{"formula": "Tl5Sb10As3S22", "sg": "P1, #1", "xc": "at 0 K, r2SCAN+rVV10", "maximum clamped Pockels coefficient r^S [pm/V]": 4.81, "max. n³r^S [pm/V]": 119.8, "best-direction ratio of clamped n³r to the dielectric constant along the field [pm/V]": 3.15}
{"formula": "GeCl4", "sg": "P2_1/c, #14", "xc": "at 0 K, the Pockels tensor", "maximum clamped Pockels coefficient r^S [pm/V]": 0.00, "best-direction ratio of clamped n³r to the dielectric constant along the field [pm/V]": 0.00, "max. n³r^S [pm/V]": 0.00}
{"formula": "hexagonal BaTiO3", "sg": "P63/mmc", "xc": "at 0 K, the Pockels tensor", "maximum clamped Pockels coefficient r^S [pm/V]": 0.00, "max. n³r^S/ε (ε parallel to the field) [pm/V]": 0.00, "clamped (n³r)_max [pm/V]": 0.0}
{"formula": "cristobalite-like GeSe2", "sg": "I-42d, #122", "xc": "at 0 K, r2SCAN+rVV10", "maximum clamped Pockels coefficient r^S [pm/V]": 7.73, "max. n³r^S [pm/V]": 141.8, "best-direction ratio of clamped n³r to the dielectric constant along the field [pm/V]": 14.809}
{"formula": "half-Heusler TiPdSn", "xc": "at 0 K, r2SCAN+rVV10", "maximum clamped Pockels coefficient r^S [pm/V]": 1.23, "max. n³r^S [pm/V]": 122.5, "best-direction ratio of clamped n³r to the dielectric constant along the field [pm/V]": 4.55}
{"formula": "MgCdZn2Te4", "sg": "I-4, #82", "xc": "at 0 K, r2SCAN+rVV10", "maximum clamped Pockels coefficient r^S [pm/V]": 4.18, "clamped (n³r)_max [pm/V]": 75.8, "max. n³r^S/ε (ε parallel to the field) [pm/V]": 7.95}
{"formula": "Cs2NdP5O15", "sg": "Cc", "xc": "at 0 K, r2SCAN", "maximum clamped Pockels coefficient r^S [pm/V]": 1.12, "max. n³r^S/ε (ε parallel to the field) [pm/V]": 0.71, "clamped (n³r)_max [pm/V]": 4.77}
{"formula": "C8N2F4", "sg": "P212121", "xc": "at 0 K, r2SCAN+rVV10", "maximum clamped Pockels coefficient r^S [pm/V]": 0.23, "max. n³r^S [pm/V]": 1.0, "best-direction ratio of clamped n³r to the dielectric constant along the field [pm/V]": 0.33}
{"formula": "wurtz-stannite AgCd2GaS4", "xc": "at 0 K, r2SCAN", "maximum clamped Pockels coefficient r^S [pm/V]": 3.17, "max. n³r^S/ε (ε parallel to the field) [pm/V]": 4.79, "clamped (n³r)_max [pm/V]": 44.1}
{"formula": "KLiTiF6", "sg": "P2_1/c, #14", "xc": "at 0 K, the Pockels tensor", "maximum clamped Pockels coefficient r^S [pm/V]": 0.00, "clamped (n³r)_max [pm/V]": 0.0, "max. n³r^S/ε (ε parallel to the field) [pm/V]": 0.00}
{"formula": "TmBO3", "sg": "Ama2, #40", "xc": "at 0 K, r2SCAN", "maximum clamped Pockels coefficient r^S [pm/V]": 3.14, "max. n³r^S/ε (ε parallel to the field) [pm/V]": 1.90, "clamped (n³r)_max [pm/V]": 19.8}
{"formula": "MgCd2ZnTe4", "sg": "I-4, #82", "xc": "at 0 K, r2SCAN", "maximum clamped Pockels coefficient r^S [pm/V]": 5.09, "best-direction ratio of clamped n³r to the dielectric constant along the field [pm/V]": 9.28, "max. n³r^S [pm/V]": 90.3}
{"formula": "ZnBeTe2", "sg": "P-4m2", "xc": "at 0 K, r2SCAN", "maximum clamped Pockels coefficient r^S [pm/V]": 1.89, "max. n³r^S/ε (ε parallel to the field) [pm/V]": 3.99, "clamped (n³r)_max [pm/V]": 37.8}
{"formula": "Ag2SiO3", "sg": "P2_12_12_1, #19", "xc": "at 0 K, r2SCAN", "maximum clamped Pockels coefficient r^S [pm/V]": 0.32, "best-direction ratio of clamped n³r to the dielectric constant along the field [pm/V]": 0.32, "max. n³r^S [pm/V]": 2.8}
{"formula": "half-Heusler TiPtSn", "sg": "F-43m", "xc": "at 0 K, r2SCAN+rVV10", "maximum clamped Pockels coefficient r^S [pm/V]": 1.56, "max. n³r^S [pm/V]": 120.1, "best-direction ratio of clamped n³r to the dielectric constant along the field [pm/V]": 5.08}